First-principles data

## Ag3Tl3Te4Se2 in C2/m, No. 12
hybrid DFT (HSE06) results
formation energy per atom: -0.10 eV per atom

## BaPdInGa in R3m, No. 160
DFT (PBEsol) results
orientation-averaged ρλ product: 15.19 10⁻¹⁶ Ω m²
ρλ perpendicular to the c-axis: 13.75 10⁻¹⁶ Ω m²
ρ0λ along c: 19.22 10⁻¹⁶ Ω m²
ν (Hill average): 0.322
longitudinal sound speed in the polycrystalline material: 3.447 km s⁻¹
polycrystalline transverse sound velocity: 1.768 km s⁻¹

## Na2LaScSeS3 in Pm, No. 6
MACE-MPA-0 (machine-learned potential) results
formation energy per atom: -1.75 eV per atom

## BaPb3S4 in Cmmm, No. 65, uniaxially strained by +1.6% along [010]
GLLB-SC results
computed band gap: 1.97 eV